{"formula": "HgLi4S3", "sg": "Cc", "xc": "HSEsol", "calculated minimum direct energy gap [eV]": 2.99, "mass density [g/cm3]": 3.55, "energy relative to competing phases [meV atom⁻¹]": 76}
{"formula": "CaLi5F7", "sg": "Cmcm", "xc": "r2SCAN", "K_0 [GPa]": 73}
{"formula": "Pt2Ga2Te5", "sg": "P63/mmc", "xc": "r2SCAN+rVV10", "net magnetic moment μ [μB per atom]": 0.00}
{"formula": "Sc3S4", "sg": "C2/m", "xc": "r2SCAN", "mass density [g/cm3]": 3.04, "energy relative to competing phases [meV atom⁻¹]": 45, "cohesive energy [eV per atom]": 5.59, "DOS(E_F) [per eV per atom]": 0.38}
{"formula": "InScSe3", "sg": "P2_1/m", "xc": "r2SCAN+rVV10", "net magnetic moment μ [μB per atom]": 0.00}
{"formula": "Ga2O", "sg": "P-1", "xc": "r2SCAN", "average volume per atom [A^3/atom]": 15.8}
{"formula": "fluorite-type Ga2Pt", "xc": "PBEsol", "heat of formation [eV per atom]": -0.58}
{"formula": "Mg3MnScN4", "sg": "P21/c", "xc": "r2SCAN", "heat of formation [eV per atom]": -1.07}
{"formula": "Al2Mg2O5", "sg": "C2/m", "xc": "r2SCAN", "average volume per atom [A^3/atom]": 9.3}
{"formula": "Na2NiCoO4", "sg": "C2/c", "xc": "r2SCAN", "K_0 [GPa]": 158}
{"formula": "Ba2C3", "sg": "C2/m", "xc": "r2SCAN", "average volume per atom [A^3/atom]": 23.5}
{"formula": "CuTe2Cl", "sg": "Cmce", "xc": "optB86b-vdW", "mass density [g/cm3]": 5.56, "energy relative to competing phases [meV atom⁻¹]": 18}
{"formula": "NaInO2", "sg": "R-3m", "xc": "r2SCAN", "mass density [g/cm3]": 5.70, "energy relative to competing phases [meV atom⁻¹]": -171, "cohesive energy [eV per atom]": 4.17}
{"formula": "SbB2CO6", "sg": "P1", "xc": "r2SCAN+rVV10", "average volume per atom [A^3/atom]": 12.2}
{"formula": "InSe", "sg": "R-3", "xc": "r2SCAN+rVV10", "calculated VBM–CBM gap [eV]": 1.11, "experiment": "InSe (hexagonal): band gap = 1.32 eV (30 K)"}
{"formula": "AlPt5Li2", "sg": "Immm", "xc": "r2SCAN", "heat of formation [eV per atom]": -0.70}
{"formula": "AlCa2Li9NF13", "sg": "I4/mmm", "xc": "HSE06", "B (HSE06) [GPa]": 80, "G_HSE06 [GPa]": 52, "E (HSE06) [GPa]": 128}
{"formula": "Zr7C2", "sg": "P6_3/mmc", "xc": "r2SCAN", "mass density [g/cm3]": 6.29, "energy relative to competing phases [meV atom⁻¹]": 35, "cohesive energy [eV per atom]": 6.58, "DOS(E_F) [per eV per atom]": 0.43}
{"formula": "MnV", "sg": "Pm-3m", "xc": "r2SCAN", "mass density [g/cm3]": 6.68, "energy relative to competing phases [meV atom⁻¹]": -57, "cohesive energy [eV per atom]": 4.17, "DOS(E_F) [per eV per atom]": 0.62}
{"formula": "SrMo2O7", "sg": "P-1", "xc": "r2SCAN", "heat of formation [eV per atom]": -2.44}
{"formula": "CrGa", "sg": "R-3m", "case": "double counting: fixed, bands: r2scan, kelvin: 600", "xc": "r2SCAN+DMFT at 600 K with a fixed double counting", "relative DMFT spectral weight of the magnetic ions at the poorer gap edge (taken as 0 for no gap or a gap set by a wide band) [%]": 0.00}
{"formula": "SnCF8", "sg": "P-42_1m", "xc": "r2SCAN+rVV10", "heat of formation [eV per atom]": -2.35}
{"formula": "NbZrAg3S5", "sg": "Cm", "xc": "r2SCAN+rVV10", "average volume per atom [A^3/atom]": 20.1}
{"formula": "CoB2O4", "sg": "Cc", "xc": "PBEsol+DMFT at 600 K", "relative DMFT spectral weight of the magnetic ions at the poorer gap edge (taken as 0 for no gap or a gap set by a wide band) [%]": 92}
{"formula": "Bi2CoO5", "sg": "P1", "xc": "r2SCAN+U+rVV10", "heat of formation [eV per atom]": -1.24}
{"formula": "InCoF7", "sg": "P4/nmm", "xc": "r2SCAN+U+rVV10", "net magnetic moment μ [μB per atom]": 0.00}
{"formula": "Ti3S4F", "sg": "P1", "xc": "r2SCAN+rVV10", "average volume per atom [A^3/atom]": 16.7}
{"formula": "Sn3Hf5Ba", "sg": "Cmcm", "xc": "r2SCAN", "average volume per atom [A^3/atom]": 27.2}
{"formula": "Th2CrN4", "sg": "I4/mmm", "case": "double counting: following, bands: pbesol, kelvin: 600", "xc": "PBEsol+DMFT at 600 K, paramagnetic", "calculated paramagnetic-phase band gap from dynamical mean-field theory [eV]": 0.0, "DMFT mass renormalization": 1.52, "DMFT-calculated electronic heat capacity coefficient per f.u. [mJ/(mol K²)]": 8.0, "largest dynamically screened local magnetic moment along a single axis in the paramagnetic phase (DMFT) [Bohr magnetons]": 0.59, "maximum DMFT instantaneous local moment √⟨m_z²⟩ [Bohr magnetons]": 1.94}
{"formula": "CoMgB2O5", "sg": "P-1", "xc": "r2SCAN+U", "remark": "the magnetic order is undecided", "largest atom-resolved magnetic moment [Bohr magnetons]": 2.62, "energy change from FM to the most stable non-FM ordering [meV per magnetic atom]": -0.5}
{"formula": "Mo6V3Mg2N12", "sg": "P-31m", "case": "j: 0.5, double counting: fixed, bands: r2scan, kelvin: 600", "xc": "r2SCAN+DMFT at 600 K with J = 0.5 eV and a fixed double counting", "relative DMFT spectral weight of the magnetic ions at the poorer gap edge (taken as 0 for no gap or a gap set by a wide band) [%]": 0.00}
{"formula": "InSiPS2", "sg": "P2", "xc": "r2SCAN+rVV10", "average volume per atom [A^3/atom]": 23.6}